Formula, Space group, Case, Theory, Calculated band-gap energy [eV]
Sc₃GaO₆, R3, on the lattice of In3GaO6, LDA, 3.70